MgMnO$_2$ (magnesium manganese oxide) (space group R$\bar{3}$m), at 600 K by r2SCAN+U → cubic forces at classical thermal displacements percent of harmonic 21, four phonon percent of heat carrying phonons scattering 16, tunnelling percent of conductivity 8
Ca7CuPt2O12 (space group C2), at 300 K by DFT-r2SCAN → cubic forces at classical thermal displacements percent of harmonic 16, four phonon percent of heat carrying phonons scattering 8, tunnelling percent of conductivity 20
NiGa$_2$CrO$_6$ (nickel gallium chromium oxide) (space group C2/c), at 300 K by r2SCAN+U → cubic forces at classical thermal displacements percent of harmonic 16, four phonon percent of heat carrying phonons scattering 3, tunnelling percent of conductivity 2
Rb2Ti(IO3)6 (space group R-3), at 600 K by DFT-r2SCAN → cubic forces at classical thermal displacements percent of harmonic 23, four phonon percent of heat carrying phonons scattering 18, tunnelling percent of conductivity 59
AgGeO(AsO4) (space group C2/c), at 600 K by DFT-r2SCAN → cubic forces at classical thermal displacements percent of harmonic 22, four phonon percent of heat carrying phonons scattering 17, tunnelling percent of conductivity 34
Be$_2$SeS (space group I$\bar{4}$2d), at 300 K by DFT-r2SCAN → cubic forces at classical thermal displacements percent of harmonic 15, four phonon percent of heat carrying phonons scattering 3, tunnelling percent of conductivity 0.00
Ba3B2S6 (space group C2/c), at 600 K by r2SCAN+rVV10 → cubic forces at classical thermal displacements percent of harmonic 25, four phonon percent of heat carrying phonons scattering 13, tunnelling percent of conductivity 21
Ba2AuScO4 (space group P4/mmm), at 300 K by DFT-r2SCAN → cubic forces at classical thermal displacements percent of harmonic 17, four phonon percent of heat carrying phonons scattering 12, tunnelling percent of conductivity 8
PtMgTeO$_6$ (space group P4$_2$nm), at 300 K by DFT-r2SCAN → cubic forces at classical thermal displacements percent of harmonic 13, four phonon percent of heat carrying phonons scattering 6, tunnelling percent of conductivity 1
ScY$_2$SbO$_7$ (space group Imma), at 300 K by DFT-r2SCAN → cubic forces at classical thermal displacements percent of harmonic 14, four phonon percent of heat carrying phonons scattering 17, tunnelling percent of conductivity 26
Sn$_3$Se$_2$S$_2$ (space group C2/m), at 300 K by r2SCAN+rVV10 → cubic forces at classical thermal displacements percent of harmonic 18, four phonon percent of heat carrying phonons scattering 15, tunnelling percent of conductivity 4
Sc$_2$TiO$_5$ (scandium titanium oxide) (space group Cmc2$_1$), at 300 K by DFT-r2SCAN → cubic forces at classical thermal displacements percent of harmonic 13, four phonon percent of heat carrying phonons scattering 8, tunnelling percent of conductivity 7
Ag$_2$PdCr$_2$S$_6$ (silver palladium chromium sulfide) (space group C2/m), at 300 K by DFT-r2SCAN → cubic forces at classical thermal displacements percent of harmonic 17, four phonon percent of heat carrying phonons scattering 17, tunnelling percent of conductivity 2
Hg$_2$SiTe$_4$ (space group I$\bar{4}$), at 300 K by r2SCAN+rVV10 → cubic forces at classical thermal displacements percent of harmonic 22, four phonon percent of heat carrying phonons scattering 16, tunnelling percent of conductivity 5
PtNa$_2$TeO$_6$ (space group P$\bar{3}$1c), at 600 K by DFT-r2SCAN → cubic forces at classical thermal displacements percent of harmonic 20, four phonon percent of heat carrying phonons scattering 16, tunnelling percent of conductivity 10
BaInAlTe$_4$ (barium indium aluminum telluride) (space group P4/nbm), at 600 K by r2SCAN+rVV10 → cubic forces at classical thermal displacements percent of harmonic 28, four phonon percent of heat carrying phonons scattering 14, tunnelling percent of conductivity 10